First-principles data

vapor-phase Ru(C₂H₄)(CO)₄ splitting into neutral Ru(C₂H₄)(CO)₃ and CO fragments
functional: r2SCAN-D4//ωB97X-D3(BJ)
remark: not checked against measurements
bond dissociation energy at 0 K: 1.53 eV

AlCl(AsH₃) + Cl channel of gas-phase AlCl₂(AsH₃) dissociation
functional: B2GP-PLYP-D3(BJ)//ωB97X-D3(BJ)
remark: not checked against measurements
bond dissociation energy at 0 K: 3.32 eV

VBr₃ + O channel of gas-phase VOBr₃ dissociation
functional: B2GP-PLYP-D3(BJ)//ωB97X-D3(BJ)
remark: not checked against measurements; the double hybrid and the other functionals disagree; an electronic state is unsure
bond dissociation energy at 0 K: 6.81 eV

GeHFCl + Cl channel of gas-phase GeHFCl₂ dissociation
functional: B2GP-PLYP-D3(BJ)//ωB97X-D3(BJ)
remark: not checked against measurements
bond dissociation energy at 0 K: 4.02 eV

the gas-phase dissociation SiCl2(NMe2)2 → SiCl(NMe2)2 + Cl
functional: r2SCAN-D4//ωB97X-D3(BJ)
remark: not checked against measurements
bond dissociation energy at 0 K: 4.77 eV

the gas-phase dissociation CrO → Cr + O
functional: r2SCAN-D4//ωB97X-D3(BJ)
remark: not checked against measurements
bond dissociation energy at 0 K: 4.67 eV

MoCl₂ + O channel of gas-phase MoOCl₂ dissociation
functional: r2SCAN-D4//ωB97X-D3(BJ)
remark: not checked against measurements
bond dissociation energy at 0 K: 6.77 eV

vapor-phase Rh(CO)(PF₃) splitting into neutral Rh(CO) and PF₃ fragments
functional: CCSD(T)//ωB97X-D3(BJ)
remark: not checked against measurements; some of this molecule's thresholds have a large triples correction
bond dissociation energy at 0 K: 1.57 eV